First-principles data

Calculations on SnMn2O6 (P-31m) (start: r²SCAN) with spin-polarised G0W0 from r2SCAN (with PBEsol+U's spin-orbit coupling added) yield a G0W0 quasiparticle band gap including spin-orbit coupling (r2SCAN starting point) of 2.71 eV, an exchange splitting of the conduction band edge from G0W0 on top of r2SCAN including spin-orbit coupling of 0.00 eV and an energy of the lowest unoccupied d level above the conduction band minimum (G0W0 on r2SCAN, with SOC) of 0.00 eV.